Computed values

Calculations on Sr2AgGe (No. 11) with r²SCAN yield a Fermi-level density of states of 0.62 per eV per atom.
Calculations on C8H6O2N2S4 (No. 2) with r²SCAN+rVV10 yield a single-crystal elastic constant C24 of -2.0 GPa, a single-crystal elastic constant C25 of 1.2 GPa, a single-crystal elastic constant C26 of -6.4 GPa, a single-crystal elastic constant C34 of -7.6 GPa, a single-crystal elastic constant C35 of -11.8 GPa and a single-crystal elastic constant C36 of 5.2 GPa.
With r²SCAN, we obtain for ScZr2Zn (No. 99) a 450 nm reflectance of 51 %, a 550 nm reflectance of 51 %, a 633 nm reflectance of 56 % and a 650 nm reflectance of 56 %.
With r²SCAN, we obtain for TiIr2 (No. 12) a Bader partial charge averaged over Ti sites of 1.58 e and a Bader partial charge averaged over Ir sites of -0.79 e.
With r²SCAN, we obtain for Sc2Cu2Si3 (No. 63) an enthalpy of formation of -0.6 eV atom⁻¹.
Calculations on Y2Bi2O7 (No. 4) with r²SCAN yield an energy separation ΔE to the next valence band of 0.00 eV.
Calculations on Zr2Pt9In (P4/mmm) with r²SCAN yield a n(In 5p) per atom summed over filled states of 2.1 and an occupied In 5p band centre relative to E_F of -4.76 eV.
Calculations on MgCr2SnSe6 (No. 146) with HSE06 yield a calculated smallest valence-to-conduction band separation at the same k-point of 1.28 eV and a calculated band gap including spin-orbit coupling of 0.83 eV.
Calculations on V4Mo3Ir (P4/mmm) with r²SCAN yield a V 3d partial density of states at the Fermi level per eV per V atom of 0.46, a Mo 4d partial density of states at the Fermi level per eV per Mo atom of 0.57 and an Ir 5d partial density of states at the Fermi level per eV per Ir atom of 0.32.
With HSE06, we obtain for CsNiIrF6 (Imma) a calculated smallest valence-to-conduction band separation at the same k-point of 3.79 eV and a calculated band gap including spin-orbit coupling of 3.57 eV.
With r²SCAN, we obtain for Mn6Si5 (Ibam) a single-crystal elastic constant C44 of 61.0 GPa, a single-crystal elastic constant C55 of 91.3 GPa and a single-crystal elastic constant C66 of 109 GPa.
With r²SCAN, we obtain for FrMn5Se8 (No. 12) a Fermi-level density of states of 0.50 per eV per atom.
With r²SCAN, we obtain for Zr3ZnAl3 (No. 12) a calculated band gap of 0.0 eV.
Calculations on Cs3UCl7 (Cm) with r²SCAN+U shifted to the HSE06 gap yield a principal refractive index at 589 nm (10° from a) of 1.64, a 589 nm refractive index for polarization 47° off the c-axis of 1.65 and a refractive index at 589 nm nearly normal to the ac plane of 1.66.
With r²SCAN, we obtain for Eu(CH3ON)2(HCO2)3 (No. 5) a net magnetization of 0.27 T.
With r²SCAN, we obtain for Pd2Cu5Si (No. 55) an abs. cross section per particle volume (small sphere in water, 400–700 nm) of 22 μm²/μm³ and an abs. cross section per particle volume (small sphere in water, 700–1350 nm) of 3.7 μm²/μm³.